Task: estimate the r2SCAN result for trigonal intermetallic Li3Ni4Sn2 (P-3m1).
Answer: ρ 6.88 g/cm³, signed distance to the hull of all other phases (positive above) 69 meV per atom, cohesive energy of the solid 3.51 eV per atom and DOS at the Fermi level 0.54 per eV per atom

Task: estimate the HSE06, as a correction to r²SCAN+rVV10 result for the tetragonal Bi3O2Se3(001) surface (I4/mmm).
Answer: ionization energy (HSE06) 5.32 eV and electron affinity (EA) from the HSE06 hybrid functional 4.43 eV

Task: estimate the PBEsol result for H in dilute solid solution in hexagonal Ta2GaN (tantalum gallium nitride) (P63/mmc).
Answer: N-site substitutional solution enthalpy of H -0.61 eV, N-site substitutional solution enthalpy of H at solute saturation -0.53 eV and ΔV per H-for-N substitution 0.0 Å³

Task: estimate the r2SCAN result for orthorhombic Tl2Ni3S4 (thallium nickel sulfide) (Fmmm).
Answer: volume 20.8 Å^3/atom